Computed values

| Crystal | Symmetry | System | Method | Remark | Result |
|---|---|---|---|---|---|
| ordered Cd0.5Zn0.5Te | R3m | - | DFT-PBEsol | - | lattice constant a 4.421 Å; lattice constant c 21.80 Å; density 5.846 g/cm³; mean distance to the nearest neighbour 2.670 Å; shortest distance between two atoms 2.622 Å |
| ordered Cd0.5Hg0.5S0.5Se0.5 (11-20) surface | R3m | film thickness 4.2 Å | DFT (LDA) | - | electron affinity 4.37 eV |
| Cd2ZnMg9O12 | C2/m | - | MACE-MPA-0 (machine-learned potential) | - | bulk modulus 146 GPa |
| GeBiSb3Te7 | P3m1 | neutral Ge antisite on the Te site (GeTe) (site 6 of 7), supercell of 36 atoms | rev-vdW-DF2 | - | mean outward shift of the defect site's first shell of neighbours -0.200 Å; largest shift of a host atom 0.202 Å |
| Pt2Ge3 | Pnma | - | DFT-PBEsol | - | density of states within about 0.4 eV of the Fermi level 0.261 states/eV per atom |
| ordered Cd0.5Zn0.5S | P-4m2 | - | PBE0@PBE | - | computed band gap 3.06 eV |
| ordered K0.5Na1.5Ga3 | I4mm | - | DFT (LDA) | - | density 3.821 g/cm³; mean distance to the nearest neighbour 2.723 Å; lattice constant a 5.864 Å; lattice constant c 13.30 Å; mean distance from K to its nearest neighbour 3.027 Å; mean distance from Na to its nearest neighbour 3.118 Å |
| TaTiGe2Si2 (100) surface | C2 | film thickness 4.3 Å | DFT-PBEsol | - | work function 4.41 eV |
| ordered Sn0.25Ge0.75 (11-20) surface | R3m | 6.4 Å layer with hydrogen surface passivation | DFT (LDA) | - | electron affinity 3.66 eV |
| ordered SnGe0.5Si1.5N4 | Pm | - | DFT-PBE | doubtful | hole mass (harmonic mean over directions) 1.926 m_e |
| Bi3SbTe6 | Cm | 2D slab, 2-layer-thick film | PBE0@PBE | - | computed band gap 1.27 eV |
| MgAgN | Pnma | (010) surface, 5.4 Å film | vdW-DF-C09 | doubtful: it includes the strain energy of another functional's geometry | surface energy 1.54 J/m2 |
| Te5Se | P2 | - | DFT-PBE | doubtful: the gap is so narrow that the bands may be inverted | mean electron effective mass 0.07 m_e |
| InCuGeS4 | I-4 | neutral Cu antisite on the Ge site (CuGe), 35-atom supercell, elemental reference states | DFT-PBE | - | formation energy 2.15 eV |
| Y4SO5 | P2_12_12 | - | DFT-PBEsol | doubtful: the cell and its end members may not have kept one structure | energy of mixing from Y2O3 and Y2S3 in the Pbcn structure 59.47 meV/atom |
| ordered InTe0.5Se0.5 | - | 2D slab | DFT-r2SCAN | doubtful | electron affinity 4.07 eV |